fluorinated monoclinic HfO2(-111), with 18.3 F per nm², O atom (bonded to C, and to Hf of the surface) of intact adsorbed W(CO)6, coverage 0.76 per nm²; HSE06 ΔSCF on r²SCAN+rVV10 geometries (remark: its lab check passed, but had no case like this; the surface is metastable, as it has a lower form; a bond of the surface opens); core-level O 1s binding energy (from the vacuum level of the adsorbate-free surface, calibrated to one measured line): 539.67 eV; core-level O 1s binding-energy shift (relative to the substrate's own line): 1.72 eV
OH-terminated α-cristobalite SiO2(101) with 4.9 OH nm⁻² as single silanols, reaction OH* + EtOH → OEt* + H2O (surface group's replacement), 1.63 nm² supercell; r²SCAN+rVV10; length of the new Si-O bond in the product: 1.62 Å